formula & system & theory & remark & result \\
\hline
low-density amorphous InGaZnO4 (5.24 g/cm³) & Zn atom (neighbours O at 1.87, 1.88 and 1.92 Å; nearest metal In at 3.02 Å; 2.2 Å from the defect) at an O vacancy (charge +2; the missing O was bonded to 1 In, 1 Ga and 1 Zn; nearest metals In at 2.2 Å, Zn at 2.2 Å, Ga at 2.8 Å, Zn at 3.1 Å and In at 3.5 Å) & r²SCAN & such values missed their lab check; a learned potential made the glass; includes a lasting rearrangement of the glass & nuclear quadrupole coupling constant C_Q of ⁶⁷Zn 47.3 MHz; quadrupole asymmetry parameter η 0.47 \\
non-crystalline SiO2 with 4.1 surface OH groups per square nanometer & reaction O-H* + MoO2Cl2 → O-MoO2Cl* + HCl at a full inhibitor layer of (3-aminopropyl)triethoxysilane (bound by APTES + H* → SiC7H18NO2* + C2H6O; 1.4 per nm²), less one molecule per cell,, 1.45 nm² cell & r2SCAN+rVV10 & one patch of a glass that a learned potential made; the slab has a lower form & net Bader charge of the reacting O atom at the TS -1.43 e; net Bader charge of the reacting H atom at the TS 0.51 e; net Bader charge of the reacting Mo atom at the TS 2.60 e; net Bader charge of the reacting Cl atom at the TS -0.55 e \\
Si(111) terminated with one H per outermost Si atom & etch step (*Si)3SiH + H2(g) → (*Si)2SiH2 + *SiH (H2 breaking the Si-Si back bond), 1.15 nm² cell & r2SCAN+rVV10 & not checked against measurements & initial-state adsorption energy E_ads (negative values indicate binding) -0.01 eV; energy of the product relative to the separated reactants 0.85 eV \\
the reaction RuCp2(g) + 5 H2(g) → Ru(s) + 5 C2H4(g) & - & ωB97M(2) with measured sublimation enthalpies & the same calculation in ωB97M-V missed its lab check & ΔrH(298 K) 0.80 eV \\